formula & symmetry & case & functional & remark & result \\
\hline
Zr8Cu2AsP & P4/m, #83 & pressurized to 20 GPa & r²SCAN & - & density of electronic states g(E) within roughly 0.4 eV on either side of the Fermi level 0.717 states/eV per atom \\
CaCu4SbAs & Cmmm, #65 & - & r²SCAN & - & density of electronic states g(E) within roughly 0.4 eV on either side of the Fermi level 0.217 states/eV per atom \\
HfMo2S8 & C2/m, #12 & - & rev-vdW-DF2 & - & density of electronic states g(E) within roughly 0.4 eV on either side of the Fermi level 0.319 states/eV per atom \\
U3ReO12 & Im-3m, #229 & +1.5% (110) biaxial strain & PBEsol & doubtful & density of electronic states g(E) within roughly 0.4 eV on either side of the Fermi level 0.938 states/eV per atom; spin polarisation near the Fermi level 12.98 % \\